Calculations on CaTiO3 [R3c, #161] with at 0 K, r²SCAN yield a largest clamped Pockels coefficient r of 34.69 pm/V, a clamped n³r in the best direction of 383.4 pm/V and a largest clamped n³r over the permittivity along the field of 8.89 pm/V.

With at 0 K, PBEsol, we obtain for RbBaLaTi3O9 [Cm] a largest clamped Pockels coefficient r of 54.68 pm/V, a largest clamped n³r of 820.6 pm/V and a largest clamped n³r over the permittivity along the field of 7.50 pm/V.

Calculations on ordered Rb0.5K0.5TaO3 [Cm, #8] with at 0 K, r²SCAN yield a largest clamped Pockels coefficient r of 76.13 pm/V, a clamped n³r in the best direction of 810.9 pm/V and a largest clamped n³r over the permittivity along the field of 8.68 pm/V.

With at 0 K, r²SCAN+rVV10, we obtain for HgCdSiTe4 [P-421m, #113] a largest clamped Pockels coefficient r of 9.78 pm/V, a clamped n³r in the best direction of 248.2 pm/V and a largest clamped n³r over the permittivity along the field of 18.01 pm/V.

Calculations on RbKPdC2 [P3m1, #156] with at 0 K, r²SCAN yield a largest clamped Pockels coefficient r of 1.67 pm/V, a clamped n³r in the best direction of 14.8 pm/V and a largest clamped n³r over the permittivity along the field of 1.73 pm/V.

Calculations on Li2CdGeSe4 [Pmn21, #31] with at 0 K, r²SCAN yield a largest clamped Pockels coefficient r of 3.08 pm/V, a largest clamped n³r of 38.4 pm/V and a clamped n³r over the permittivity along the field in the best direction of 4.60 pm/V.

With at 0 K, r²SCAN+rVV10, we obtain for LiC5O4N2H3·H2O [P1, #1] a largest clamped Pockels coefficient r of 1.68 pm/V, a largest clamped n³r of 7.9 pm/V and a clamped n³r over the permittivity along the field in the best direction of 1.81 pm/V.

With at 0 K, r²SCAN, we obtain for K2Se3 [Cmc21] a largest clamped Pockels coefficient r of 39.68 pm/V, a clamped n³r in the best direction of 618.9 pm/V and a largest clamped n³r over the permittivity along the field of 64.95 pm/V.